1. Zn3Zr2TiN6 in P31m: DFT-HSE06 (remark: doubtful: it includes the strain energy of another functional's geometry) enthalpy of mixing ΔH_mix from the P3m1 end members ZnZrN2 and ZnTiN2 9.166 meV atom⁻¹